DFT results

| Compound | Functional | Nearest surface W distance from adsorbate N [angstrom] | Intra-adsorbate N–H bond length [angstrom] | d_N–N of the adsorbed species [angstrom] |
|---|---|---|---|---|
| NH₂NH on the (110) surface of tungsten | rev-vdW-DF2 | 2.15 | 1.03 | 1.47 |